Relaxed structures from a DFT study of a Si dangling bond (backed by two Si and one O) near the interface of HfSiO4 on Si(001)

They can include metastable forms and reference structures, such as a clean host or a free molecule. Learned potentials proposed many of the starting structures, and made any amorphous part.

A reaction's end (H5Hf19O89Si123, net moment 1 μB), relaxed in HSE06 under constraints:
236
Lattice="10.8885 0 0 0 10.8885 0 -1.2979 0.0441 32.6726" pbc="T T T"
O 1.184 3.936 0.102
O 3.583 6.812 0.096
O 9.241 1.424 0.162
Si 0.237 5.227 0.48
Si 4.814 5.77 0.456
Si 5.617 10.246 0.473
Si 8.1 2.497 0.641
Si 10.342 0.343 0.71
Si 2.543 7.923 0.743
Si 7.416 8.653 0.657
Si 2.262 2.886 0.774
Si 9.313 4.182 1.747
Si 6.473 1.241 1.778
Si 6.436 6.871 1.816
Si 3.832 4.151 1.922
Si 3.832 9.527 1.874
Si 9.176 9.572 1.905
Si 1.028 1.411 2.068
Si 1.091 6.731 2.077
Si 7.874 5.486 3.105
Si 5.179 2.684 3.164
Si 10.543 8.173 3.24
Si 2.454 10.882 3.248
Si 7.841 0.028 3.295
Si 10.562 2.847 3.304
Si 5.109 8.148 3.298
Si 2.492 5.43 3.399
Si 6.548 4.084 4.511
Si 3.794 1.384 4.588
Si 9.207 1.428 4.614
Si 9.176 6.815 4.579
Si 1.065 9.522 4.585
Si 6.485 9.532 4.632
Si 1.065 4.102 4.696
Si 3.805 6.827 4.713
Si 10.595 0.033 5.922
Si 5.13 0.022 5.97
Si 2.427 2.708 5.989
Si 7.86 2.767 5.968
Si 5.2 5.425 5.951
Si 10.56 5.487 5.971
Si 2.406 8.194 6.001
Si 7.846 8.167 5.974
Si 1.055 1.354 7.34
Si 6.499 1.39 7.312
Si 3.804 4.092 7.306
Si 9.223 4.113 7.343
Si 1.035 6.833 7.333
Si 9.232 9.555 7.284
Si 6.512 6.797 7.352
Si 3.771 9.558 7.352
Si 2.424 5.459 8.647
Si 7.862 10.899 8.647
Si 2.409 0.015 8.718
Si -0.303 2.733 8.688
Si 5.151 2.745 8.674
Si 7.872 5.455 8.722
Si -0.313 8.208 8.666
Si 5.133 8.172 8.693
Si 3.796 1.398 10.03
Si 9.195 1.367 10.027
Si 1.087 4.1 10.024
Si 3.751 6.812 10.045
Si 9.232 6.857 10.037
Si 6.517 9.542 10.036
Si 6.49 4.089 10.066
Si 1.043 9.526 10.059
Si -0.274 5.492 11.341
Si 5.151 0.029 11.367
Si 7.829 2.697 11.41
Si 2.469 2.767 11.393
Si 5.122 5.466 11.403
Si 2.4 8.165 11.422
Si 7.86 8.178 11.42
Si -0.339 10.89 11.372
Si 1.074 1.362 12.639
Si 9.213 4.146 12.631
Si 3.813 9.546 12.712
Si 6.453 1.347 12.817
Si 3.815 4.116 12.823
Si 1.048 6.791 12.798
Si 6.469 6.821 12.768
Si 9.21 9.55 12.787
Si -0.245 2.797 13.87
Si 2.402 0.025 14
Si 7.823 5.387 14.03
Si -0.363 8.127 14.125
Si 5.149 8.24 14.11
Si 5.144 2.734 14.223
Si 2.453 5.484 14.179
Si 7.788 10.838 14.164
Si 9.204 1.525 15.159
Si 1.039 4.048 15.384
Si 9.053 6.799 15.422
Si 1.148 9.453 15.36
Si 3.652 1.372 15.477
Si 3.854 6.87 15.522
Si 6.591 4.058 15.575
Si 6.489 9.464 15.663
Si -0.01 0.351 16.133
Si -0.515 5.291 16.561
Si 5.611 5.869 16.68
Si 2.003 2.45 16.82
Si 8.348 2.959 16.783
Si 2.748 8.503 16.809
Si 4.88 10.787 16.796
Si 7.298 7.533 16.864
O 0.866 1.255 17.175
O 9.371 4.169 17.24
O 9.127 10.164 17.429
O 3.82 9.652 17.516
H 8.582 0.033 17.7
O 0.296 6.17 17.666
O 5.346 0.81 18.092
O 8.261 1.977 18.072
H 5.2 5.497 18.056
H 9.258 9.602 18.21
O 2.296 2.917 18.343
O 2.083 8.196 18.275
O 7.64 7.549 18.482
Hf 0.601 7.151 19.289
O 3.164 0.655 19.637
Si 4.793 1.009 19.592
O 9.926 8.611 19.706
O -0.275 0.458 19.807
Hf 3.205 9.42 19.858
Hf 8.88 1.748 19.969
Hf 1.548 2.124 20.024
O 9.825 5.902 20.012
O 4.163 7.745 20.073
O 5.105 2.459 20.209
O -0.104 3.27 20.174
O 7.566 0.386 20.287
O 4.373 5.065 20.259
O 1.973 6.241 20.291
Hf 8.236 7.29 20.35
O 1.29 9.2 20.341
O 8.343 3.655 20.422
Si -0.193 9.857 20.495
O 5.236 10.559 20.458
Si 9.726 4.408 20.722
Si 3.534 6.382 20.722
Si 4.285 3.636 21.007
O 2.741 3.203 21.099
O 7.609 8.992 21.253
Si 6.649 10.377 21.425
O 7.068 6.234 21.649
O 1.401 0.956 21.895
O 3.192 9.777 22.045
O -0.606 9.916 22.045
O 9.356 1.669 22.104
O 9.956 4.747 22.295
O 3.626 6.604 22.298
O 9.308 7.377 22.324
O 4.941 3.88 22.5
O 6.94 0.592 22.629
O 5.763 9.264 22.599
Si 2.681 0.299 22.717
O 3.831 1.368 22.936
Si 8.045 1.681 23.12
Si 9.672 6.061 23.209
Hf 7.362 8.018 23.185
Hf -0.168 0.388 23.318
Hf 6.577 5.048 23.34
Hf 4.148 8.214 23.32
O 7.383 3.128 23.367
O 5.754 6.976 23.878
O 8.267 5.935 24.047
O 2.108 7.996 24.034
O 1.857 10.894 24.095
Hf 4.571 2.699 24.209
O 0.061 6.206 24.158
O 8.926 0.996 24.344
O 7.867 9.144 24.654
Si 1.353 6.825 24.88
O 5.685 1.328 25.015
O -0.228 10.028 24.951
O 5.638 4.392 25.164
O 2.434 5.663 25.221
O 3.986 9.217 25.169
O 3.013 3.126 25.337
Hf 1.756 9.435 25.732
Hf 8.871 10.322 25.805
Si 2.527 4.394 26.221
O 0.963 7.685 26.192
Si 5.918 1.108 26.576
Si 4.529 9.283 26.699
O 7.449 0.681 26.916
O 1.076 4.272 26.949
O -1.058 1.173 26.965
O 5.645 8.176 27.078
O 5.061 10.747 27.074
Hf 5.713 4.432 27.225
O 1.198 10.643 27.206
O 5.635 2.504 27.297
O 3.594 4.618 27.45
O 8.981 9.175 27.413
O 3.156 9.122 27.52
O 7.629 4.721 27.747
Si 0.208 0.775 27.832
O 1.126 2.013 28.412
Si 5.792 7.658 28.632
Hf 8.409 1.098 28.683
O 5.183 6.151 28.652
Hf 0.596 4.094 28.792
O 9.566 3.204 28.889
Si 8.474 8.893 28.912
Si 8.646 4.593 28.996
O 7.375 7.692 29.003
O 3.529 0.844 29.084
O -0.923 5.599 29.076
O -0.588 0.298 29.192
O 7.847 10.269 29.47
Si 2.302 1.694 29.594
O 5.258 3.82 29.552
O 4.895 8.569 29.593
Hf 3.677 5.043 29.721
O 1.613 5.712 29.655
Hf 3.345 9.785 29.7
O 7.171 2.077 29.779
O -1.09 8.504 29.832
O 2.405 3.307 29.897
O 1.61 8.788 29.941
O 7.726 4.544 30.336
Si 6.551 3.396 30.436
Hf 0.169 7.011 30.423
O 1.569 0.671 30.623
Hf 0.184 10.1 30.761
O 3.96 5.384 31.608
O 3.843 10.258 31.592
O -0.949 6.093 31.744
O 6.119 3.18 31.966
H 6.541 8.296 31.961
O 0.405 8.42 32.069
O -1.048 10.784 32.072
H 1.658 2.232 32.346

A reaction's end (H5Hf19O89Si123, net moment 1 μB), relaxed in HSE06:
236
Lattice="10.8885 0 0 0 10.8885 0 -1.2979 0.0441 32.6726" pbc="T T T"
O 1.205 3.929 0.093
O 3.602 6.81 0.103
O 9.253 1.419 0.164
Si 0.254 5.215 0.474
Si 4.83 5.764 0.451
Si 5.63 10.238 0.46
Si 8.112 2.491 0.644
Si 7.433 8.647 0.642
Si 10.352 0.338 0.712
Si 2.554 7.916 0.737
Si 2.282 2.878 0.764
Si 9.335 4.171 1.743
Si 6.489 1.227 1.773
Si 6.459 6.863 1.802
Si 3.851 4.141 1.914
Si 3.85 9.518 1.864
Si 9.191 9.561 1.899
Si 1.048 1.404 2.059
Si 1.109 6.717 2.072
Si 7.897 5.48 3.092
Si 5.2 2.674 3.153
Si 10.564 8.163 3.228
Si 2.477 10.875 3.234
Si 7.859 0.017 3.288
Si 10.586 2.838 3.297
Si 5.133 8.139 3.283
Si 2.514 5.419 3.391
Si 6.574 4.074 4.494
Si 3.817 1.374 4.576
Si 9.233 1.413 4.602
Si 9.2 6.804 4.567
Si 1.092 9.512 4.566
Si 6.507 9.518 4.621
Si 1.09 4.09 4.687
Si 3.833 6.816 4.698
Si 10.626 0.019 5.907
Si 7.888 2.758 5.949
Si 5.23 5.415 5.933
Si 5.154 0.01 5.955
Si 2.454 2.696 5.977
Si 10.586 5.477 5.957
Si 2.434 8.186 5.981
Si 7.872 8.154 5.96
Si 1.084 1.34 7.325
Si 6.531 1.376 7.288
Si 3.837 4.08 7.286
Si 9.252 4.099 7.326
Si 1.067 6.824 7.31
Si 6.543 6.781 7.337
Si 3.798 9.547 7.335
Si 9.267 9.537 7.263
Si 5.184 2.73 8.648
Si 2.458 5.451 8.619
Si -0.281 8.189 8.649
Si 7.904 10.891 8.616
Si -0.273 2.721 8.669
Si 7.904 5.438 8.708
Si 5.167 8.162 8.671
Si 2.438 10.89 8.704
Si 3.834 1.387 10.008
Si 9.229 1.353 10.009
Si 1.124 4.093 9.993
Si 6.526 4.063 10.046
Si 3.786 6.8 10.02
Si 9.273 6.83 10.024
Si 1.067 9.513 10.042
Si 6.569 9.529 9.997
Si 5.214 0.022 11.327
Si -0.234 5.46 11.338
Si 7.863 2.675 11.404
Si 2.51 2.771 11.362
Si 5.15 5.442 11.372
Si 2.426 8.143 11.398
Si 7.909 8.172 11.389
Si -0.311 10.879 11.364
Si 1.12 1.369 12.603
Si 9.271 4.09 12.636
Si 3.864 9.546 12.647
Si 6.53 6.79 12.714
Si 6.487 1.327 12.817
Si 3.846 4.111 12.809
Si 1.084 6.774 12.79
Si 9.239 9.533 12.783
Si 2.502 0.036 13.932
Si -0.206 2.745 13.913
Si 7.882 5.378 14.015
Si 5.145 8.162 14.024
Si -0.298 8.142 14.122
Si 5.17 2.732 14.212
Si 2.49 5.47 14.184
Si 7.84 10.84 14.175
Si 9.317 1.422 15.243
Si 1.238 9.523 15.279
Si 1.07 4.038 15.397
Si 9.094 6.816 15.402
Si 3.675 1.378 15.469
Si 6.634 4.048 15.543
Si 3.89 6.875 15.532
Si 6.824 9.732 16.072
Si -0.081 0.11 16.441
Si -0.493 5.299 16.556
Si 5.643 5.844 16.677
Si 1.985 2.408 16.849
Si 8.386 2.936 16.773
Si 2.766 8.542 16.8
Si 4.888 10.835 16.846
Si 7.33 7.501 16.887
H 7.642 10.423 17.147
O 0.893 1.202 17.21
O 9.383 4.178 17.198
O 3.84 9.675 17.523
O 10.112 9.937 17.485
O 0.289 6.18 17.666
H 9.204 10.105 17.756
O 5.261 0.908 18.129
O 8.24 2.05 18.104
H 5.234 5.477 18.056
O 2.082 8.213 18.245
O 2.275 2.916 18.356
O 7.653 7.479 18.497
Hf 0.556 7.22 19.269
Si 4.735 1.047 19.641
O 3.113 0.678 19.679
O -0.35 0.495 19.869
O 9.883 8.564 19.851
Hf 3.177 9.447 19.879
Hf 8.813 1.764 19.988
Hf 1.49 2.134 20.043
O 9.804 5.91 20.029
O 4.131 7.766 20.086
O -0.148 3.285 20.188
O 7.493 0.409 20.313
O 5.053 2.488 20.268
O 4.302 5.086 20.263
O 1.913 6.309 20.294
O 1.246 9.265 20.281
Hf 8.229 7.296 20.384
O 8.301 3.679 20.466
Si -0.251 9.875 20.513
O 5.179 10.573 20.473
Si 9.692 4.425 20.747
Si 3.475 6.413 20.727
Si 4.215 3.67 21.036
O 2.674 3.229 21.116
O 7.555 8.998 21.273
Si 6.597 10.382 21.442
O 7.033 6.242 21.69
O 1.362 0.989 21.924
O 9.3 1.682 22.137
O 3.131 9.785 22.055
O -0.611 9.931 22.081
O 9.924 4.762 22.322
O 3.565 6.619 22.305
O 9.253 7.385 22.385
O 4.872 3.919 22.526
O 5.702 9.266 22.613
Si 2.641 0.315 22.732
O 6.894 0.574 22.663
O 3.806 1.372 22.943
Si 7.987 1.675 23.147
Hf 7.306 8.025 23.203
Hf -0.207 0.415 23.339
Si 9.627 6.06 23.252
Hf 4.096 8.214 23.334
O 7.289 3.108 23.392
Hf 6.536 5.058 23.352
O 5.698 6.979 23.897
O 8.223 5.911 24.089
O 2.058 8 24.053
O 1.826 10.909 24.115
Hf 4.563 2.696 24.215
O 0.015 6.202 24.206
O 8.875 1 24.372
O 7.82 9.14 24.681
Si 1.314 6.828 24.908
O 5.654 1.314 25.038
O -0.259 10.042 24.973
O 5.608 4.396 25.189
O 2.407 5.673 25.241
O 3.944 9.219 25.187
O 3.002 3.131 25.341
Hf 1.718 9.442 25.739
Hf 8.835 10.321 25.815
Si 2.512 4.394 26.226
O 0.935 7.692 26.22
Si 5.891 1.101 26.596
Si 4.501 9.277 26.71
O 7.423 0.675 26.939
O 9.807 1.175 26.981
O 1.06 4.263 26.955
O 5.62 8.169 27.083
O 5.039 10.737 27.095
Hf 5.699 4.426 27.231
O 1.181 10.641 27.229
O 5.615 2.499 27.318
O 8.962 9.181 27.43
O 3.575 4.614 27.462
O 3.136 9.115 27.543
Si 0.186 0.775 27.843
O 7.616 4.715 27.752
O 1.108 2.011 28.423
Si 5.775 7.653 28.636
Hf 8.389 1.093 28.697
O 5.171 6.143 28.658
Hf 0.583 4.089 28.797
O 9.553 3.205 28.901
Si 8.455 8.892 28.925
Si 8.633 4.593 29
O 7.358 7.689 29.009
O 3.518 0.843 29.087
O -0.936 5.6 29.077
O -0.607 0.298 29.207
O 7.83 10.265 29.493
Si 2.29 1.69 29.597
O 5.244 3.813 29.568
O 4.88 8.56 29.603
Hf 3.666 5.037 29.718
O 1.602 5.707 29.66
Hf 3.331 9.779 29.69
O 7.161 2.077 29.799
O -1.106 8.5 29.841
O 2.391 3.302 29.905
O 1.597 8.777 29.942
O 7.714 4.549 30.343
Si 6.542 3.399 30.447
Hf 0.159 7.006 30.413
O 1.562 0.66 30.624
Hf 0.178 10.09 30.757
O 3.966 5.377 31.605
O 3.845 10.258 31.587
O -0.95 6.085 31.744
H 6.565 8.29 31.948
O 6.12 3.185 31.982
O 0.407 8.408 32.071
O -1.041 10.77 32.08
H 1.682 2.222 32.34
